- clean Ru(0001) surface, surface Ru atom (bonded to H and 9 Ru, and to C of the adsorbate; level with the adsorbate-free surface's top heavy atom; one of 2 alike) beside intact adsorbed Hf(MeCp)2Me(OMe), adsorbate coverage of 0.63 per nm²: r²SCAN+rVV10 (remark: partly dissociated, with a bond stretched by over 18%; at best metastable, as a reacted form is lower) d_Ru-H 2.01 Å, minimum bond distance r_min(Ru–Ru) 2.59 Å, max. Ru-Ru bond distance 2.75 Å, surface–adsorbate Ru–C bond length 2.61 Å